Calculated properties

Calculations on a HoInPt(11-21) slab in P-62m (outermost layer 2 Pt, subsurface 2 Ho and, on the other side, outermost layer PtIn, subsurface Ho) with DFT (r2SCAN) yield an average surface energy of the two slab faces of 1.19 J m-2 and a directionally averaged mean tensile surface stress f of 1.4 N/m.